Simulation summary

formula  symmetry  system  theory  remark  result
Mg2CdY3Cu3  Amm2  -2.25% biaxial strain in the (001) plane, other dimensions held  DFT (r2SCAN)  -  avg. NN distance rNN 2.769 Å; shortest center-to-vertex distance in the Y coordination polyhedron 2.928 Å; longest Y bond length in the first coordination shell 3.317 Å
OsP4  C222_1  -  DFT (r2SCAN)  -  V/N 15.6 Å^3/atom
LiVS2  C2/m  -  LAK  -  net magnetization 0.00 Bohr magnetons per atom
Hf2ZrVN4  Pmmm  at 12 GPa  DFT (LDA)  -  D(E) averaged from about 0.2 eV below to about 0.2 eV above EF 0.490 states/eV per atom; maximum local spin moment 0.000 Bohr magnetons; near-EF spin polarization 16.87 %
Mg3HfIr8  P3m1  -  MACE-MPA-0 (machine-learned potential)  -  bulk modulus K 212 GPa
Co6PtPd  P4/mmm  +2.4% uniaxial strain along [110]  PBEsol+DMFT  -  highest long-lived on-site d-electron moment in the paramagnetic (PM) phase 1.238 Bohr magnetons; largest instantaneous d-electron local moment 1.762 Bohr magnetons; quasiparticle mass enhancement 1/Z 2.914
V4O5  I4/m  -  PET-OMat-S (machine-learned potential)  -  V/N 11.1 Å^3/atom
CsScMnI6  P312  -  DD-r2SCANH  -  net magnetization 0.56 Bohr magnetons per atom
LaTi7O12  Im-3  on the lattice of LaMn7O12  DFT-PBEsol  -  D(E) averaged from about 0.4 eV below to about 0.4 eV above EF 0.762 states/eV per atom; near-EF spin polarization 44.12 %; maximum local spin moment 1.014 Bohr magnetons
C22H32Te4  P-1  -  rVV10  -  min. optical phonon freq. at Γ (imag. as negative) 21.62 cm-1
VNbO5  P4/nmm  -  DFT (LDA)  doubtful: it relaxed to a cell whose proportions differ from the given one's by over 8%  computed electronic band gap 1.27 eV
AlTi4W5  P4/mmm  -  hybrid DFT (HSE06)  without LO-TO splitting  highest Γ-point phonon frequency 357 cm-1
SrAsP2  P-1  -  DFT-PBEsol  doubtful: the gap is so narrow that the bands may be inverted  electron effective mass m* 0.32 m_0
IrSF  P3m1  -  DFT (LDA)  -  computed direct gap Eg,dir 1.931 eV
PbMoO4  I4_1/amd  -  r2SCAN-L  -  electron effective mass m* 0.97 m_0
Sc3IrRhPb  I4/mmm  I4/mmm order with 100% unlike pairs  DFT (r2SCAN)  -  computed electronic band gap 0.00 eV